DFT results

Q: What does DFT-HSE06 give for a nearest-neighbor V_{N}–Si_{Al} pair in AlN (charge -3, spin 1/2, about Cs symmetry, nucleus: Al with 4 N at 1.81 to 1.93 Å, 3.24 Å from the atom with the most spin, mean of 2 alike) (remark: the isotropic part lacks core polarization)?
A: The ²⁷Al principal hyperfine constant Aii (smallest in magnitude) is -4.16 MHz, the intermediate-magnitude principal component of A(²⁷Al) is -4.70 MHz and the principal ²⁷Al hyperfine coupling of largest magnitude is -5.04 MHz.